the aqueous cleavage of the Si-O bond of Si(OH)2-O in the ring Si(OH)2O(SiH2O)3 (a cluster model of SiO2) by acid hydrolysis with H3O⁺ (3 further explicit waters, etchant at 1 mol/L, associative path) was studied in PBE0-D3(BJ)/SMD//B3LYP-D4 (remark: this method missed its lab check; probably too high, as the hydronium must stay beside the bond), where its ΔG_RC relative to isolated reactants (T = 25 °C) equals 32.3 kJ/mol, its ΔG of the first intermediate (adduct) vs. separated reactants at 25 °C equals 86.2 kJ/mol, its Gibbs free energy change from the separated reactants to the second intermediate, an adduct, at 25 °C equals 89.5 kJ/mol, its free energy of the third transition state (Si-O bond breaking with hydrogen transfer) with respect to the isolated reactants at 25 °C equals 88.1 kJ/mol and its Gibbs free energy of the product complex relative to the separated reactants at 25 °C equals 48.0 kJ/mol. Within HSE06, Re substituting for Ga (Re_{Ga}) in InGaZnO4 (indium gallium zinc oxide) [P2/m] (Ga and Zn ordered in rows, charge +3, spin 1/2, about Cs symmetry, nucleus: Ga with 4 O at 1.84 to 1.93 Å, 3.29 Å from the atom with the most spin) is found to have a ⁶⁹Ga nuclear quadrupole coupling eQV_zz/h of 16.1 MHz, a η_Q of 0.51, a local spin population from Voronoi analysis of 0.008 electrons, an integrated s spin density inside the atomic PAW sphere of 0.003 electrons, a PAW-sphere p spin population of the atom of 0.004 electrons and an atomic d spin population ρ_d (PAW sphere) of 0.001 electrons. Mo((CH3)3CN)2(N(CH3)2)2 adsorbed on Mo(110) precovered with 3.4 C2H5 per nm² (1.75 nm² cell) was studied in rev-vdW-DF2 (remark: this method missed its lab check on clean surfaces; the layer rearranges into a higher form than its reference, and a lower one may exist), where its energy of adsorption (negative = exothermic) equals -2.28 eV and its change in adsorption energy relative to the clean surface (positive = weaker binding) equals 2.40 eV. the formation of Ge(OH)3(NH2) and GeCl(OH)3 from HCl and Ge(OH)3(NHGe(OH)3) in an aqueous medium (undissociated solutes at 1 mol L⁻¹ in pure water, no explicit solvent molecules) was studied in r2SCAN-D4/SMD//B3LYP-D4 (remark: checked against only a few measurements), where its reaction free energy at 25 °C equals -52.7 kJ/mol. P on Ti's site in alpha-Ti [P63/mmc] was studied in r2SCAN (remark: the same calculation in PBEsol missed its lab check), where its minimum principal component of the elastic dipole tensor (positive = expansive) equals -7.5 eV, its intermediate eigenvalue of the elastic dipole tensor (positive for lattice expansion) equals -7.2 eV and its P_1 (elastic dipole principal values ordered P_1 ≥ P_2 ≥ P_3, positive for dilatation of the crystal) equals -7.2 eV. A C atom (in C8H20N2Si; bonded to 3 H and C; one of 4 alike) of reacted SiH2(NEt2)2 (split into C8H20N2Si (on Ru) and 2 × H (on Ru)) on adsorbate-free Ru(0001) (surface concentration Γ = 0.63 nm⁻²) was studied in r2SCAN ΔSCF on r2SCAN+rVV10 geometries (remark: its lab check passed, but had no case like this; other products may be lower; a charge-transfer final state, so the main line may lie higher), where its C 1s core-level binding energy (CLBE, Fermi-level reference, aligned to one measured peak) equals 284.95 eV. Within harmonic transition-state theory on r2SCAN+rVV10//rev-vdW-DF2, the reaction Al(acac)Cl* → AlCl* + acac* on Al/Ir-terminated IrAl(110) (acac: acetylacetonate) (remark: the same calculation in rev-vdW-DF2 missed its lab check on barriers; DFT didn't follow the whole path) is found to have a log10 k_fwd (s⁻¹) at 200 °C of -2.4, a log10 k_fwd (s⁻¹) at 300 °C of 0.5, a log10 k_fwd (s⁻¹) at 400 °C of 2.6 and a lg(k_rev/s⁻¹) at 300 °C, site-normalised, unit coverages of 7.4. the Ag_Al point defect in the uppermost plane of the Al-terminated (110) facet of γ-TiAl ((hkl) based on the 4-atom cell) was studied in rev-vdW-DF2 (remark: this method missed its lab check on pure metals), where its substitutional formation energy E_form (Ag supplied by solid silver, Al removed to solid aluminum) equals 0.41 eV and its seg. energy (ref. like site at depth 5.5 Å, negative favors this site) equals -0.46 eV. Si-Si bond cleavage in SiH(SiH3)(OH)-SiH3 (a cluster model of silicon) by HF in aqueous solution (microsolvated by 3 extra waters, 1 mol/L etchant, associative route) was studied in DLPNO-CCSD(T)/CBS//B3LYP-D4 plus ωB97M-V/SMD solvation (remark: this method missed its lab check), where its ΔG_RC relative to isolated reactants (T = 25 °C) equals 24.0 kJ/mol, its Gibbs energy of the addition intermediate at 25 °C measured from the isolated reactants equals 76.1 kJ/mol, its G(TS2) − G(separated reactants) for Si–Si breaking with 2 H transfers at 25 °C equals 97.1 kJ/mol and its Gibbs free energy of the product complex relative to the separated reactants at 25 °C equals -91.7 kJ/mol. Within PBE0-D3(BJ)//ωB97X-D3(BJ), the gas-phase dissociative electron attachment e⁻ + Rh(EtCp)2 → Rh(EtCp) + EtCp⁻ (remark: not checked against measurements) is found to have a thermodynamic threshold energy at 0 K of 2.17 eV. N substituting for O (N_{O}) in rutile SnO2 (q = -1, without phonon-carrier scattering, orientational average) was studied in HSE06 (partly with r2SCAN force constants) + T-matrix and Boltzmann transport (remark: the same calculation in r2SCAN missed its lab check on dopants that give free carriers; the defect's scattering is probably a little low), where its lattice thermal conductivity (LTC) with 1 × 10^17 defects/cm^3 at room temperature equals 47.7 W/(m·K), its κ_L at room temperature with 1 × 10¹⁸ defects/cm³ equals 47.7 W/(m·K), its lattice thermal conductivity (LTC) with 1 × 10^19 defects/cm^3 at room temperature equals 47.4 W/(m·K), its lattice thermal conductivity κ_L (300 K, 1e20 defects/cm³) equals 45.2 W/(m·K) and its lattice part of the thermal conductivity at room temperature with 1 × 10²¹ defects per cm³ equals 34.1 W/(m·K). one Sn atom on free-standing monolayer 1H-TaS2 with two S vacancies, one in each face and as close as they can be (at the transition state for passing through) was studied in rev-vdW-DF2, where its absolute out-of-plane displacement from the sheet mid-plane equals 0.10 Å, its Bader effective charge of Sn, positive for electron loss equals -0.09 e, its Hirshfeld moment on Sn equals 0.00 μ_B, its total spin magnetic moment equals 0 μ_B, its shortest Sn–Ta interatomic distance equals 2.63 Å and its sheet deformation energy equals 2.53 eV.